{"compound": "iron(II) molybdate (FeMoO4)", "space_group": "I4_1md", "method": "r2SCAN+U", "shear modulus G [GPa]": 95, "Young's modulus of elasticity [GPa]": 247}
{"compound": "Cu2 Ir1 O5", "space_group": "P2_1/c", "method": "r2SCAN", "remark": "the magnetic order is undecided", "net magnetic moment μ [Bohr magnetons per atom]": 0.00}